First-principles data

an intermediate of the gas-phase protolysis TaI5 + (CH3)2NNH2 → Ta(CH3N(CH3)NH)I4 + HI, singlet, whose only reacting bonds are the old H-N and the new Ta-N; ωB97X-D3(BJ); H–I distance (bond formed in the reaction): 2.12 Å; Mayer bond order of the H–I bond formed in the reaction: 0.55